Simulation summary

r²SCAN+rVV10 gives germanium-doped ZrO2, monoclinic P21/c polymorph, 6.25% cation-site doping (coherent with the (001) plane of the polar phase at 0% biaxial strain, in its own most stable orientation, one SQS supercell (Zr30Ge2O64)) an effective coordination number of Ge of 5.6, a mean bond length of Ge of 1.930 Å, an effective coordination number of Zr of 6.6, a mean bond length of Zr of 2.140 Å, an effective coordination number of O of 3.3 and a mean bond length of O of 2.123 Å.